Simulation summary

AlFe<sub>4</sub>Ge<sub>3</sub> (Im-3m); RPA@PBEsol (remark: doubtful: it includes the strain energy of another functional's geometry); energy relative to the composition-weighted average of FeAl and FeGe in their Pm-3m forms: -33.24 meV/atom